Simulation summary

[rSCAN] orthorhombic SiGe7 (space group Pmm2), neutral vacant germanium site (VGe) (site 2 of 5), cell size N_atoms = 32 (remark: doubtful: the moment doesn't fit the electron count, so bands are partly filled on this k-mesh): calculated energy gap between occupied and unoccupied states = 0.000 eV
[PW91] monoclinic CSi7(010) slab (space group Cm), 7.3 Å slab: work function φ = 4.85 eV
[LDA] Ga2TeSe, sheet (remark: doubtful): E_vac − E_VBM = 5.20 eV
[HSE06@PBE] trigonal AgSbSeTe(11-20) slab (space group P3m1), 6.4 Å slab: E_vac − E_VBM = 5.07 eV
[HSE06@PBE] trigonal Zn2SeTe(11-20) slab (space group P3m1), 4.1 Å slab: E_vac − E_VBM = 6.34 eV
[r²SCAN+rVV10] rhombohedral lanthanum yttrium nitride (LaY4N5) (space group R-3m), (11-20) facet, 3.5 Å slab: CBM depth below vacuum = 1.70 eV
[LDA] trigonal InGa3Se3S (space group P3m1) (remark: doubtful: it includes the strain energy of another functional's geometry): formation enthalpy = -0.53 eV atom⁻¹
[PBE] AlRu, (110) film, about 8 Å thick: DOS within ~0.2 eV of E_F = 0.863 states/eV per atom